First-principles data

Q: What does transition-state theory on optB88-vdW//r2SCAN+rVV10 give for the reaction O-H* + MoO2Cl2 → O-MoO2Cl* + HCl at a full inhibitor layer of benzoic acid (bound by PhCOOH + OH* → C7H5O2* + H2O; 3.4 per nm²), less one molecule per cell, on amorphous SiO2 with 4.1 OH per nm² (1.45 nm² cell, gas at 10 Pa) (remark: not checked against measurements; one patch of a glass that a learned potential made; the slab has a lower form; with estimated vibrations)?
A: The kB T² d ln k/dT for the reaction from the adsorbed state at 400 °C is 1.11 eV.

Task: estimate the rev-vdW-DF2//r2SCAN+rVV10 result for the reaction GeCl4 → GeCl3* + Cl* on OH-terminated amorphous HfO₂ (6.7 OH nm⁻²) (1.19 nm² cell) (remark: r2SCAN+rVV10 missed its lab check on barriers; a higher saddle may lie on the way; a lower path may exist; one patch of a glass that a learned potential made).
Answer: reaction barrier from the adsorbed state 0.63 eV and ETS relative to the separated reactants -0.37 eV

Task: estimate the r2SCAN+rVV10 result for a full inhibitor layer of tris(dimethylamino)(methyl)silane (bound by SiMe(NMe2)3 → SiC7H20N3* + ½ H2) on clean TiN(100) surface (1.78 nm² cell, 1.1 molecules per nm²) (remark: its electronic state is in doubt; this layer may not form).
Answer: work function Φ 2.19 eV

Q: What does r2SCAN+rVV10 give for the reaction Rh(acac)3 → C15H20O6Rh* + H* (by C-H scission; Rh(acac)3 = tris(acetylacetonato)rhodium) at a full inhibitor layer of (dimethylamino)trimethylsilane (bound by SiMe3(NMe2) → SiC5H14N* + ½ H2; 1.9 per nm²), less one molecule per cell, on bare Ru(0001) (1.57 nm² cell) (remark: an unconfirmed saddle)?
A: The reacting C···H separation at the transition state is 1.42 angstrom, the reacting H···Ru separation at the transition state is 1.71 angstrom and the reacting C···Ru separation at the transition state is 2.28 angstrom.

Task: estimate the rev-vdW-DF2//r2SCAN+rVV10 result for the reaction Ru(tmm)(CO)3 → Ru(tmm)(CO)2* + CO (Ru(tmm)(CO)3 = tricarbonyl(trimethylenemethane)ruthenium) at a full inhibitor layer of aniline (bound by aniline → aniline*; 0.9 per nm²) on amorphous Al2O3 with 7.2 F per nm² (1.11 nm² cell) (remark: not checked against measurements; an unconfirmed saddle; one patch of a glass that a learned potential made; the slab has a lower form).
Answer: ETS relative to the separated reactants 1.24 eV, reaction barrier from the adsorbed state 1.79 eV and transition-state destabilization by the inhibitor (positive if raised), inhibited minus uninhibited surface at their respective best sites 0.55 eV

Task: estimate the transition-state theory on rev-vdW-DF2//r2SCAN+rVV10 result for (benzene)(1,3-cyclohexadiene)ruthenium adsorbed on a full inhibitor layer of aniline (bound by aniline → C6H6N* + ½ H2; 5.4 per nm²) on clean (111) facet of Cu (1.48 nm² cell, gas at 10 Pa) (remark: not checked against measurements; with estimated vibrations).
Answer: common logarithm of the fraction of sites occupied by the intact molecule at equilibrium at 250 °C, disregarding reactions -10.8

Task: estimate the optB88-vdW//r2SCAN+rVV10 result for the reaction [C6H6N]* + ZrCl4 → Cl* + [C6H6N]ZrCl3* at a full inhibitor layer of aniline (bound by aniline → C6H6N* + ½ H2; 2.7 per nm²) on bare W(110) (1.48 nm² cell) (remark: not checked against measurements; from a constrained structure, not a true saddle).
Answer: ETS relative to the separated reactants -0.75 eV

Q: What does transition-state theory on HSE06-D3(BJ)//r2SCAN+rVV10 (no better than guessing on published processes) give for the initial uptake of bis(cyclopentadienyl)ruthenium with no inhibitor on Si(110) fully terminated by H, one per topmost Si atom, versus a-SiO₂ bearing 4.1 OH nm⁻² (precursor at 10 Pa) (remark: r2SCAN+rVV10 missed its lab check on sticking probabilities; first steps on ideal surfaces, not a film's selectivity; one patch of a glass that a learned potential made; the slab has a lower form; this approach missed its lab check on selectivity)?
A: The log₁₀ of the ratio of uptake rates, H-terminated Si(110) to SiO₂, at 150 °C is -9.0, the log₁₀ of the ratio of uptake rates, H-terminated Si(110) to SiO₂, at 250 °C is -7.9 and the log₁₀ of the ratio of uptake rates, H-terminated Si(110) to SiO₂, at 350 °C is -7.1.